When LuY$_{3}$Ag$_{2}$ in P4/mmm, tetragonal is calculated with WC, the density of states within about 0.2 eV of the Fermi level is 0.991 states/eV per atom.

We ran PBEsol+SOC on AlZr in P4/nmm, tetragonal and found that its density of states within about 0.2 eV of the Fermi level is 0.875 states/eV per atom and its mean Fermi velocity is 3.622 10⁵ m/s.

We ran DFT-PBEsol on SrZnGa in P6$_{3}$/mmc, hexagonal and found that its density of states within about 0.2 eV of the Fermi level is 0.696 states/eV per atom, its Drude plasma energy (mean over directions) is 4.746 eV, its Drude plasma energy (in the basal plane) is 4.332 eV, its Drude plasma energy (along c) is 5.481 eV, its resistivity times mean free path, ρλ (mean over directions) is 12.72 10⁻¹⁶ Ω m² and its resistivity times mean free path, ρλ (in the basal plane) is 14.87 10⁻¹⁶ Ω m².

When Ta2VSi2Ge in Cmmm is calculated with HSE03, the density of states within about 0.2 eV of the Fermi level is 0.425 states/eV per atom.

We ran DFT-HSE06 on ZnIn$_{2}$ in I4/mcm, tetragonal (same cell size and shape as AgIn$_{2}$) and found that its density of states within about 0.2 eV of the Fermi level is 0.377 states/eV per atom.

We ran DFT (LDA) on Ca$_{2}$Mn$_{4}$PbGe$_{3}$ in Amm2, orthorhombic (same cell size and shape as Ba$_{2}$Mn$_{4}$PbGe$_{3}$) and found that its density of states within about 0.2 eV of the Fermi level is 0.573 states/eV per atom, its spin polarisation near the Fermi level is -17.18 % and its largest spin moment on one atom is 2.284 μB.

When Hf$_{3}$Se$_{2}$ in I4/mmm, tetragonal is calculated with vdW-DF2, the density of states within about 0.2 eV of the Fermi level is 0.342 states/eV per atom, the shear modulus (Hill average) is 29.59 GPa, the Young's modulus (Hill average) is 73.40 GPa, the elastic constant C11 is 147.2 GPa, the elastic constant C12 is 73.22 GPa and the elastic constant C13 is 16.36 GPa.

When V$_{3}$CuN in Pm$\bar{3}$m, cubic (same cell size and shape as Co$_{3}$CuN) is calculated with SOGGA11, the density of states within about 0.2 eV of the Fermi level is 0.934 states/eV per atom.

We ran MN15-L on V$_{2}$Al$_{3}$ in C2/m, monoclinic (uniaxial [001] strain of -2%) and found that its density of states within about 0.2 eV of the Fermi level is 0.332 states/eV per atom.

We ran DFT-r2SCAN on VMoP$_{2}$ in P$\bar{3}$m1, trigonal and found that its density of states within about 0.2 eV of the Fermi level is 0.430 states/eV per atom, its mean Fermi velocity is 3.966 10⁵ m/s, its Drude plasma energy (mean over directions) is 4.048 eV, its Drude plasma energy (in the basal plane) is 3.617 eV, its Drude plasma energy (along c) is 4.795 eV and its resistivity times mean free path, ρλ (mean over directions) is 14.56 10⁻¹⁶ Ω m².

We ran WC on V$_{8}$Pt in I4/mmm, tetragonal and found that its density of states within about 0.2 eV of the Fermi level is 1.024 states/eV per atom.

When GaAl$_{4}$N$_{2}$As$_{3}$ in R3m, rhombohedral ((0001) plane strained biaxially by -0.75%) is calculated with r2SCAN+SOC, the density of states within about 0.2 eV of the Fermi level is 0.041 states/eV per atom, the energy relative to the unstrained cell is 1.270 meV/atom and the mean in-plane stress, positive in tension is -1.534 GPa.

When La2YCd in P4/mmm is calculated with DFT-r2SCAN (remark: doubtful), the density of states within about 0.2 eV of the Fermi level is 1.318 states/eV per atom.

When Os$_{2}$Se$_{5}$ in C2/m, monoclinic is calculated with DFT-PBEsol (remark: doubtful), the density of states within about 0.2 eV of the Fermi level is 0.420 states/eV per atom.

We ran vdW-DF2 on La$_{2}$GaSn$_{2}$Ge in P$\bar{6}$m2, hexagonal and found that its density of states within about 0.2 eV of the Fermi level is 0.569 states/eV per atom.

We ran AM05 on ordered Mo$_{0.25}$W$_{0.75}$ in P4/mmm, tetragonal and found that its density of states within about 0.2 eV of the Fermi level is 0.479 states/eV per atom and its mean Fermi velocity is 5.682 10⁵ m/s.

We ran DFT-PBEsol on SrAu$_{2}$AlSn in Imm2, orthorhombic and found that its density of states within about 0.2 eV of the Fermi level is 0.482 states/eV per atom, its shear modulus (Hill average) is 21.10 GPa, its Young's modulus (Hill average) is 57.53 GPa, its Poisson's ratio (Hill average) is 0.363, its longitudinal speed of sound in a polycrystal is 3.268 km/s and its transverse speed of sound in a polycrystal is 1.515 km/s.

We ran MS-PBEl on PdCuSbO in P4/nmm, tetragonal (same cell size and shape as PdCuAsO) and found that its density of states within about 0.2 eV of the Fermi level is 0.413 states/eV per atom.

When NbAl$_{2}$Mn$_{3}$ in P4/mmm, tetragonal is calculated with DFT (LDA), the density of states within about 0.2 eV of the Fermi level is 0.969 states/eV per atom, the spin polarisation near the Fermi level is -73.18 % and the largest spin moment on one atom is 1.727 μB.

When Zr2VB4 in Immm (+1.2% biaxial strain in the (001) plane) is calculated with DFT-HSE06, the density of states within about 0.2 eV of the Fermi level is 0.380 states/eV per atom, the energy relative to the unstrained cell is 3.255 meV/atom and the mean in-plane stress, positive in tension is 4.168 GPa.

We ran HSEsol+SOC on TaRh$_{2}$ in Cmmm, orthorhombic ((001) plane strained biaxially by -1.6%) and found that its density of states within about 0.2 eV of the Fermi level is 0.322 states/eV per atom, its energy relative to the unstrained cell is 10.96 meV/atom and its mean in-plane stress, positive in tension is -7.743 GPa.

We ran DFT-PBEsol on NiAg$_{2}$In in I4/mmm, tetragonal and found that its density of states within about 0.2 eV of the Fermi level is 0.440 states/eV per atom.

We ran WC on Co2HfGa in P4/mmm (+3% biaxial strain in the (001) plane) and found that its density of states within about 0.2 eV of the Fermi level is 0.643 states/eV per atom, its mean Fermi velocity is 2.981 10⁵ m/s, its spin polarisation near the Fermi level is 28.48 % and its largest spin moment on one atom is 0.314 μB.

We ran DFT-PBEsol on B19 VPt in Pmma (+4.5% uniaxial strain along [001]) and found that its density of states within about 0.2 eV of the Fermi level is 1.033 states/eV per atom, its mean Fermi velocity is 3.054 10⁵ m/s, its energy relative to the unstrained cell is 27.61 meV/atom and its uniaxial stress, positive in tension is 13.56 GPa.

When La$_{2}$AuO$_{2}$ in I4/mmm, tetragonal is calculated with optB88-vdW, the density of states within about 0.2 eV of the Fermi level is 0.355 states/eV per atom.

We ran optB88-vdW on Mg$_{3}$PtGa$_{3}$Ge$_{2}$ in P$\bar{6}$2m, hexagonal and found that its density of states within about 0.2 eV of the Fermi level is 0.210 states/eV per atom.

When A15 V3Au in Pm-3n (+2.4% biaxial strain in the (001) plane) is calculated with DFT-PBEsol (remark: doubtful: the average over energy may be far from the value at the Fermi level itself, and can even change the other way), the density of states within about 0.2 eV of the Fermi level is 1.790 states/eV per atom.

We ran DFT-HSE06 on BaMg$_{2}$CdGa in I4mm, tetragonal and found that its density of states within about 0.2 eV of the Fermi level is 0.474 states/eV per atom.

We ran OFR2 on Hf$_{2}$AlC in R3m, rhombohedral and found that its density of states within about 0.2 eV of the Fermi level is 0.292 states/eV per atom and its mean Fermi velocity is 5.358 10⁵ m/s.

We ran DFT-HSE06 on NbTa$_{2}$Mo in F$\bar{4}$3m, cubic and found that its density of states within about 0.2 eV of the Fermi level is 0.924 states/eV per atom and its mean Fermi velocity is 6.723 10⁵ m/s.

When TiGeAs in P4/nmm, tetragonal is calculated with LDA (VWN), the density of states within about 0.2 eV of the Fermi level is 0.399 states/eV per atom.

When ordered Sn$_{0.5}$Ge$_{0.125}$Si$_{0.375}$ in R3m, rhombohedral is calculated with DFT (LDA) (remark: doubtful), the density of states within about 0.2 eV of the Fermi level is 0.165 states/eV per atom.